DFT results

monoclinic ZrO2 (P2_1/c, no. 14), complex formed by a substitutional Cl impurity at the O site and the H interstitial, charge -1, spin 1/2, on the O site with 3 Zr at a mean 2.09 Å, about C1 symmetry, nucleus: Zr with 7 O at 2.05 to 2.34 Å and 1 Cl at 3.28 Å, 4.02 Å from the atom with the most spin / DD-PBE0 on HSE06 geometries (remark: hardly checked against measurements for such a metal; much of the isotropic part may be the PAW potential's error; the isotropic part is numerically unsure by about 3 MHz; the orbital term is left out, and may be large; the isotropic part lacks core polarization) / isotropic ⁹¹Zr hyperfine coupling a 4.71 MHz
Nb at the Cu(111)‖3C-SiC(111) coincidence interface, SiC being Si-terminated, Cu replaced by a solute atom 1.0 Å from the interface, coverage one solute per 0.72 nm², 13 and 9 surface cells matched, relative rotation 13.9°, SiC strained -1.4% and -1.4% / DFT-r2SCAN (remark: not checked against measurements; an idealized interface, with no sites tried inside the SiC) / segregation energy from a substitutional site in bulk Cu (negative if bound) -1.22 eV
a shorted capacitor of wurtzite AlN (0001) between W(110) electrodes, 8 cation planes thick, bcc W strained to fit the film, abrupt single-domain model, polarized from bottom to top, with one N vacancy in the outermost layer at the bottom interface, one per 42 Å², neutral cell / PBEsol on r²SCAN+rVV10 geometries (remark: not checked against measurements) / vacancy formation energy (relative to N2 at 0 K, uncorrected) 2.65 eV
one Au atom adsorbed on the Rh(111) slab with an applied equibiaxial tensile strain of 3% / DFT-PBEsol (remark: not checked against measurements) / hopping diffusion barrier in the easiest direction 0.147 eV
hafnon (HfSiO4), substitutional W impurity at the Hf site / DFT-r2SCAN (remark: this charge state isn't settled) / distance from the W atom to its nearest neighbour, O (charge -4) 2.09 Å / displacement of the W atom from the lattice site (charge -4) 0.72 Å
dissociation of adsorbed SiH3CH3 into adsorbed CH3 and SiH3 on the Co/Si-terminated CoSi(100) surface bearing 4.3 PF3 per nm², 1.17 nm² surface supercell / harmonic transition-state theory on r²SCAN+rVV10//rev-vdW-DF2 (remark: the same calculation in rev-vdW-DF2 missed its lab check on clean surfaces' barriers; the slab's lower magnetic state isn't used) / log10 of the forward rate constant in s⁻¹ (200 °C) -1.6 / log10 of the forward rate constant in s⁻¹ (300 °C) 0.8 / log10 of the forward rate constant in s⁻¹ (400 °C) 2.5 / log10 of the backward rate constant in s⁻¹ (300 °C, per site at unit coverages) 0.5 / log10 of the reaction probability per collision from the gas (300 °C, if the layer doesn't block it) -4.8
beta-Si3N4 (P63/m), C on Si's site next to Ti on Si's site, charge -3, spin 1/2, about C1 symmetry, nucleus: N with 1 C at 1.43 Å, 1 Si at 1.70 Å and 1 Ti at 1.91 Å, 1.91 Å from the atom with the most spin / DFT-HSE06 / net p spin on the atom (in its PAW sphere) -0.018 electrons
wurtzite AlN (P63mc), Ca on Al's site next to Ti on Al's site, charge +1, spin 1/2, about C1 symmetry, nucleus: N with 4 Al at 1.85 to 1.90 Å, 2.77 Å from the atom with the most spin / DFT-HSE06 / principal ¹⁴N hyperfine value (smallest in size) 0.54 MHz / principal ¹⁴N hyperfine value (middle in size) 0.56 MHz / principal ¹⁴N hyperfine value (largest in size) 11.6 MHz / core-polarization part of the isotropic ¹⁴N hyperfine coupling -3.52 MHz
LaSi2 (I4_1/amd, no. 141), randomly located lanthanum vacancy defects (V_La), 19% of La sites, equivalent to 6.2 per 100 total lattice sites / r²SCAN on PBEsol geometries (remark: from only two cells) / density of states at the Fermi level 0.39 states/(eV atom)
gas-phase dissociative ionization e⁻ + CoCp(CO)(OH2) → CoCp(OH2) + CO⁺ + 2 e⁻ / B2GP-PLYP-D3(BJ)//ωB97X-D3(BJ) (remark: not checked against measurements; a ground state's spin is unsure; spin-contaminated) / thermochemical threshold energy at 0 K 14.94 eV
Cu(111) clean surface, reaction WCl4* → WCl3* + Cl* (further dissociation; following WCl5 → WCl4* + Cl*; the grafted W is bonded to seven Cu of the surface), surface cell area 0.88 nm² / rev-vdW-DF2//r²SCAN+rVV10 (remark: not checked against measurements) / activation barrier 0.30 eV / reverse barrier 0.10 eV
adsorbed AlH(CH3) on NiAl(110) (mixed Al/Ni termination, CH3 precoverage 7.5 nm⁻²), 0.94 nm² surface supercell / RPBE//rev-vdW-DF2 (remark: the same calculation in rev-vdW-DF2 missed its lab check on clean surfaces; the layer rearranges into a lower form than its reference) / formation energy (against Al(s) and CH4(g)) 0.48 eV / change in adsorption energy from the clean surface (positive if weaker) 0.59 eV
Cl/Si0.5Ge0.5(100)-p(2×2) (buckled dimers) at 3.3 Cl nm⁻², from the clean surface, reaction Cl(g) → Cl(surface), surface unit cell of 1.23 nm² / rev-vdW-DF2//r²SCAN+rVV10 (remark: r2SCAN+rVV10 missed its lab check on metals; one random arrangement of the alloy) / mean reaction energy (from zero up to this coverage) -3.80 eV
clean InP(110), reaction Sb(CH3)3(g) → Sb(CH3)2* + CH3* (dissociative adsorption; Sb(CH3)2 goes to the P atom and CH3 to the In atom) at two top atoms that face each other across a trough (bare In and bare P), 1.47 nm² cell / transition-state theory on HSE06-D3(BJ)//r²SCAN+rVV10 (remark: r2SCAN+rVV10 missed its lab check on barriers) / log10 of the rate constant of crossing the barrier in s⁻¹ (from the adsorbed state, 400 °C) 3.8 / log10 of the rate constant of crossing the barrier in s⁻¹ (from the adsorbed state, 550 °C) 5.4 / log10 of the rate constant of crossing the barrier in s⁻¹ (from the adsorbed state, 700 °C) 6.5
low quartz (SiO2), complex formed by a substitutional Hf impurity at the Si site and a substitutional Hf impurity at the Si site, charge +1, spin 1/2, about C1 symmetry, nucleus: Si with 4 O at 1.60 to 1.61 Å, 3.29 Å from the atom with the most spin / r²SCAN on HSE06 geometries (remark: the isotropic part lacks core polarization) / isotropic ²⁹Si hyperfine coupling a 2.41 MHz / axial ²⁹Si hyperfine coupling b (A∥ = a + 2b) -0.41 MHz
non-crystalline In-Ga oxide of metal composition In:Ga = 2:1, O atom (bonded to 4 In at 2.11 to 2.25 Å), undefected host, quenched structure no. 5 / LAK on r²SCAN geometries (remark: such values missed their lab check; a learned potential made the glass) / quadrupole coupling C_Q of ¹⁷O -2.15 MHz